baddeleyite-type hafnium(IV) oxide, substitutional S on the O site complexed with substitutional Sn on the Hf site, charge -1, spin 1/2, on the O site with 3 Hf at a mean 2.08 Å, about C1 symmetry, nucleus: O with 3 Hf at 2.09 to 2.24 Å and 1 Sn at 2.13 Å, 2.13 Å from the atom with the most spin
functional: HSE06
remark: this charge is never the stable one
net p-electron spin within the atom's projector augmented-wave sphere: 0.043 electrons